First-principles data

MACE-MPA-0 (machine-learned potential) gives Ti2FeIr2NiAl2 [P-4m2] a formation energy of -0.78 eV per atom. HSE03 gives orthorhombic PdNi$_2$AgIn$_2$ [Cmmm, no. 65] (remark: without LO-TO splitting) a highest-frequency Γ mode without LO–TO splitting of 238 cm-1.